DFT results

Q: What does LAK on r2SCAN geometries give for an O atom (bonded to 3 In and 1 Zn at 1.95 to 2.26 Å) in non-crystalline In-Zn oxide of metal composition In:Zn = 2:1 (defect-free, melt-quenched sample 5) (remark: such values missed their lab check; a learned potential made the glass)?
A: The oxygen-17 quadrupolar coupling C_Q is -2.02 MHz.

Q: What does r2SCAN meta-GGA give for an O atom (bonded to 1 In, 1 Ga and 2 Zn; 3.32 Å from the defect) at interstitial H (charge +1; as a hydroxyl; nearest metals In at 2.6 Å, Zn at 2.7 Å, In at 2.8 Å, Zn at 2.9 Å and In at 3.0 Å) in amorphous oxide with a metal composition of In:Ga:Zn = 1:2:1 (remark: such values missed their lab check; a learned potential made the glass; the sign means little, as η is near 1)?
A: The oxygen-17 quadrupolar coupling C_Q is 3.28 MHz and the EFG asymmetry parameter η is 0.98.

Task: estimate the HSE06 on r2SCAN geometries result for an O atom (bonded to 1 In and 2 Ga; 2.69 Å from the defect) at an O vacancy holding one H (charge +1; as H on metal; the missing O was bonded to 3 Ga; nearest metals Ga at 1.9 Å, Ga at 2.2 Å, Ga at 2.5 Å, Ga at 3.4 Å and Ga at 3.4 Å) in amorphous In-Ga oxide (In:Ga = 1:5) (remark: such values missed their lab check; a learned potential made the glass; includes a lasting rearrangement of the glass).
Answer: oxygen-17 quadrupolar coupling C_Q 3.67 MHz

Task: estimate the LAK on r2SCAN geometries result for an O atom (bonded to 2 Ga and 1 Zn; 3.30 Å from the defect) at an O vacancy holding one H (charge -1; as H on metal; the missing O was bonded to 1 Ga and 3 Zn; nearest metals Zn at 1.5 Å, Ga at 1.7 Å, Zn at 2.0 Å, Zn at 2.3 Å and Ga at 3.4 Å) in amorphous oxide with a metal composition of In:Ga:Zn = 1:3:6 (remark: such values missed their lab check; a learned potential made the glass; metals trap two of the electrons, and in HSE06 such forms are almost never as stable as charge +1).
Answer: oxygen-17 quadrupolar coupling C_Q 5.27 MHz

Task: estimate the r2SCAN meta-GGA result for an O atom (bonded to 2 In and 2 Ga; 2.91 Å from the defect) at an O vacancy (charge +2; the missing O was bonded to 2 In and 1 Ga; nearest metals In at 2.0 Å, In at 2.3 Å, Ga at 2.5 Å, In at 3.1 Å and In at 3.4 Å) in amorphous In-Ga-Zn oxide (In:Ga:Zn = 2:1:1) (remark: such values missed their lab check; a learned potential made the glass; includes a lasting rearrangement of the glass).
Answer: oxygen-17 quadrupolar coupling C_Q 3.35 MHz and EFG asymmetry parameter η 0.73

Q: What does HSE06 on r2SCAN geometries give for an O atom (bonded to 3 In; 3.18 Å from the defect) at an O vacancy holding one H (charge +1; as H on metal; the missing O was bonded to 1 In, 1 Ga and 1 Zn; nearest metals Ga at 1.8 Å, Zn at 2.0 Å, In at 2.2 Å, In at 3.3 Å and In at 3.7 Å) in amorphous oxide with a metal composition of In:Ga:Zn = 10:1:1 (remark: such values missed their lab check; a learned potential made the glass; the structure isn't a minimum in HSE06; the sign means little, as η is near 1)?
A: The oxygen-17 quadrupolar coupling C_Q is 4.66 MHz.

Task: estimate the r2SCAN meta-GGA result for an O atom (bonded to 3 Ga; 3.94 Å from the defect) at interstitial H (charge +1; as a hydroxyl; nearest metals Zn at 2.3 Å, Ga at 2.3 Å, Zn at 2.8 Å, Ga at 2.9 Å and Ga at 3.0 Å) in amorphous oxide with a metal composition of In:Ga:Zn = 1:3:2 (remark: such values missed their lab check; a learned potential made the glass; includes a lasting rearrangement of the glass).
Answer: oxygen-17 quadrupolar coupling C_Q 6.43 MHz and EFG asymmetry parameter η 0.24

Q: What does HSE06 on r2SCAN geometries give for an O atom (bonded to 2 Ga and 1 Zn; 2.66 Å from the defect) at an O vacancy holding one H (charge -1; as H on metal; the missing O was bonded to 3 In and 1 Ga; nearest metals Ga at 1.8 Å, In at 2.2 Å, In at 2.4 Å, In at 2.5 Å and Ga at 3.4 Å) in amorphous oxide with a metal composition of In:Ga:Zn = 2:1:2 (remark: such values missed their lab check; a learned potential made the glass; it may ionize in a larger cell; metals trap two of the electrons, and in HSE06 such forms are almost never as stable as charge +1)?
A: The oxygen-17 quadrupolar coupling C_Q is 4.76 MHz.

Q: What does HSE06 on r2SCAN geometries give for an O atom (bonded to 3 In and 1 Zn; 2.67 Å from the defect) at an O vacancy with one H 3.4 Å away (charge -1; as H on metal; the missing O was bonded to 1 In, 1 Ga and 2 Zn; the metals nearest to the vacant site are In at 1.4 Å, In at 2.1 Å, In at 2.1 Å, Zn at 3.0 Å and Ga at 3.4 Å) in amorphous oxide with a metal composition of In:Ga:Zn = 4:2:3 (remark: such values missed their lab check; a learned potential made the glass; metals trap two of the electrons, and in HSE06 such forms are almost never as stable as charge +1)?
A: The oxygen-17 quadrupolar coupling C_Q is 3.10 MHz.

Q: What does LAK on r2SCAN geometries give for an O atom (bonded to 3 In and 1 Ga; 3.31 Å from the defect) at an O vacancy holding one H (charge -1; as H on metal; the missing O was bonded to 2 In and 2 Ga; nearest metals Ga at 1.9 Å, In at 2.1 Å, In at 2.2 Å, Ga at 2.3 Å and Ga at 3.6 Å) in non-crystalline In-Ga oxide of metal composition In:Ga = 1:1 (remark: such values missed their lab check; a learned potential made the glass; metals trap two of the electrons, and in HSE06 such forms are almost never as stable as charge +1)?
A: The oxygen-17 quadrupolar coupling C_Q is -1.98 MHz.

Task: estimate the HSE06 on r2SCAN geometries result for an O atom (bonded to 1 Ga and 2 Zn; 3.42 Å from the defect) at an O vacancy holding two H (charge +2; as one H on metal and a hydroxyl; the missing O was bonded to 1 In, 1 Ga and 2 Zn; nearest metals Zn at 2.0 Å, Zn at 2.0 Å, In at 2.2 Å, Ga at 2.4 Å and Zn at 3.4 Å) in amorphous oxide with a metal composition of In:Ga:Zn = 1:1:2 (remark: such values missed their lab check; a learned potential made the glass).
Answer: oxygen-17 quadrupolar coupling C_Q 4.64 MHz

Task: estimate the HSE06 on r2SCAN geometries result for an O atom (bonded to 1 In and 3 Zn; 3.33 Å from the defect) at interstitial H (charge -1; as a hydroxyl; nearest metals Zn at 2.5 Å, Zn at 2.6 Å, Ga at 2.6 Å, Zn at 2.7 Å and Zn at 3.0 Å) in amorphous oxide with a metal composition of In:Ga:Zn = 5:1:6 (remark: such values missed their lab check; a learned potential made the glass; it may ionize in a larger cell; metals trap two of the electrons, and in HSE06 such forms are almost never as stable as charge +1; includes a lasting rearrangement of the glass).
Answer: oxygen-17 quadrupolar coupling C_Q -1.69 MHz